Simulation summary

| Formula | Symmetry | Method | Incompressibility [GPa] |
|---|---|---|---|
| NbFeAs | Pnma | DFT (PBE) | 216 |
| B2O6RbTa | No. 166 | r2SCAN meta-GGA | 69 |
| RbSe6U2 | No. 71 | r2SCAN meta-GGA | 40 |
| LiLuPb | No. 62 | r2SCAN meta-GGA | 54 |
| ScZr3 | P63/mmc | r2SCAN meta-GGA | 85 |
| Lu2Be4O | P-6m2 | r2SCAN meta-GGA | 97 |
| lithium aluminum oxide | No. 186 | r2SCAN meta-GGA | 152 |
| As2Au3Rb2 | No. 164 | r2SCAN+rVV10 | 21 |
| F2MnMoO4 | No. 1 | r2SCAN+U | 53 |
| LuNiP | No. 194 | r2SCAN meta-GGA | 140 |
| Al2CaO6Si | No. 2 | r2SCAN meta-GGA | 144 |
| ReTa2 | No. 164 | r2SCAN meta-GGA | 260 |
| InO2Tl | No. 166 | r2SCAN+rVV10 | 111 |
| palladium(II) fluoride | No. 60 | r2SCAN meta-GGA | 92 |
| Ra7SrO8 | P4/mmm | r2SCAN+rVV10 | 70 |
| Au3CuKNa | No. 160 | r2SCAN meta-GGA | 70 |